DFT results

Compound  Space group  Theory  Remark  Mixing energy relative to HfV3O8 and HfNb3O8 in the Pmmm structure [meV atom⁻¹]
orthorhombic HfNbV2O8  Pmmm, no. 47  PBEsol  doubtful: the cell and its end members may not have kept one structure  -39.57